Computed values

With DFT-HSE06, we obtain for intermetallic Fe₆GaTl in #123 (-1.5% equibiaxial strain in (001)) a theoretical energy gap of 0.0 eV.
With HSEsol, we obtain for β-oxygen (-1% equibiaxial strain in (0001)) a theoretical energy gap of 4.2 eV.